DFT results

Compound, Space group, Method, Remark, Fermi velocity averaged over the Fermi surface [10⁵ m/s]
Fe2GeSi, "P4/mmm, tetragonal", DFT-r2SCAN, doubtful, 3.713
delafossite PdCoO2, R-3m, DFT-PBEsol, doubtful, 5.071
Cr-Ir compound CrIr, "Pmma, orthorhombic", rMS-RPBEl, doubtful, 3.763
AgZn2Ga, P4/mmm, HISS, doubtful, 12.65
ScZrRuIr, F-43m, DFT-HSE06, doubtful, 4.203
Nb-V-Mn compound NbVMn2, "P4/mmm, tetragonal", DFT-HSE06, doubtful, 6.250
Ba-Pt compound BaPt3, "R-3m, rhombohedral", DFT-HSE06, doubtful, 7.038
Fr-Bi compound Fr3Bi, "Fm-3m, cubic", BEEF-vdW, -, 1.768
Ir-Rh compound Ir3Rh, "Pm-3m, cubic", DFT-r2SCAN, doubtful, 5.843
Au-Ag-Cu-In compound AuAgCuIn, "P3m1, trigonal", SOGGA, doubtful, 8.552
La-Y-Ag-Cu compound LaYAgCu, "P4mm, tetragonal", HISS, doubtful, 5.347
Ba-Ag compound Ba2Ag, "P-3m1, trigonal", PBEsol+D3(BJ)+SOC, doubtful, 3.395